(10-11) MnPt2Sn4 surface (No. 166), t_film = 11.1 Å by LDA -> DOS near EF (about ±0.2 eV) 0.488 states/eV per atom, largest local magnetic moment (spin contribution) 3.918 Bohr magnetons
FeGa3 (No. 136), Mn_Fe, substituted fraction x = 1/8 by SevenNet-0 (machine-learned potential) -> substitutional energy 0.24 eV
ZrTiS2Se2 (No. 10) by HSEsol -> calculated bandgap energy 0.37 eV
rock-salt ZrN (No. 225), Cr_Zr, 12.5% Cr-doped by r²SCAN -> DOS near EF (about ±0.4 eV) 0.395 states/eV per atom, spin polarization near EF 14.13 %, total spin magnetic moment of the cell 2.323 Bohr magnetons, largest local magnetic moment (spin contribution) 2.388 Bohr magnetons
Fr2TaCl6 (No. 225), Br_Cl, substituted fraction x = 1/24 by r²SCAN -> DOS near EF (about ±0.4 eV) 0.842 states/eV per atom
Cu2GeTe3 (No. 9), Bi_Ge, substituted fraction x = 1/6 by r²SCAN+SOC -> DOS near EF (about ±0.4 eV) 0.258 states/eV per atom
W2Mo3S2Se8 (Cm), sheet, 1 layer by optB88-vdW -> conduction band minimum below the vacuum level 4.22 eV
Cd3Zn4O7 (R3m), neutral Zn-on-Cd antisite (site 1 of 3), 42-atom cell, from the pure elements by r²SCAN -> energy of formation -1.08 eV
Zr4GaSi (P4/mcc) by r²SCAN -> V/N 19.9 Å³/atom
SrCaPd2CuGe3 (P1) by GGA-PBEsol -> formation energy per atom -0.62 eV per atom
(110) RhCu4Al5 surface (No. 83), t_film = 13.9 Å by HISS (remark: doubtful: it includes the strain energy of another functional's geometry) -> surface formation energy 1.63 J/m^2
Mg2Cd4S5Se (No. 8) by r²SCAN -> calculated widest band gap in the vicinity of the Fermi level 2.144 eV, calculated energy gap between occupied and unoccupied states 2.144 eV